DFT results

Within DFT (r2SCAN), Ca$_{8}$Pt$_{2}$Sb (C2/m, monoclinic) is found to have a plasma frequency of 2.14 eV, a rms Fermi velocity of 3.21 ×10⁵ m/s, a resistivity times mean free path of 37.3 ×10⁻¹⁶ Ω m², a lowest plasma frequency of 1.85 eV, a highest plasma frequency of 2.37 eV and a resistivity times mean free path along best axis of 30.0 ×10⁻¹⁶ Ω m². Within DFT (r2SCAN), KAu$_{3}$In$_{4}$ (P4/mmm, tetragonal) is found to have a permittivity at 633 nm (ε1) of -21 and a permittivity at 633 nm (ε2) of 17.